{"compound": "LaTiSi2O7", "space_group": "C2", "method": "r²SCAN+U", "absolute difference between majority- and minority-spin VBM energies [eV]": 2.44, "spin splitting between the conduction band edges [eV]": 0.56}
{"compound": "trigonal RbNaIn2I8", "space_group": "P-3, no. 147", "method": "r²SCAN+rVV10", "occupied I 5p band centre relative to the VBM [eV]": -1.16}
{"compound": "triclinic C6H10N2O2", "space_group": "P-1, no. 2", "method": "r²SCAN+rVV10", "electron effective mass me* at 8° to [01−1] [m_0]": 1.9, "electron effective mass me* at 13° to [011] [m_0]": 5.8, "electron effective mass at 12° from the normal to the bc plane [m_0]": 17}
{"compound": "monoclinic indium sulphide", "space_group": "Cm, no. 8", "method": "r²SCAN+rVV10 shifted to the HSE06 gap", "refractive index n (λ → ∞)": 2.65, "high-frequency dielectric constant": 7.02, "refractive index at 589 nm": 2.91, "static electronic birefringence": 0.037, "birefringence Δn at 589 nm": 0.181, "direct absorption onset at α = 1 μm⁻¹ [eV]": 2.33, "measured": "In2S3 (β, I41/amd): electronic permittivity = 6.5 (300 K, n-type); In2S3 (γ, P-3m1): refractive index = 3.06 (300 K, As-doped)"}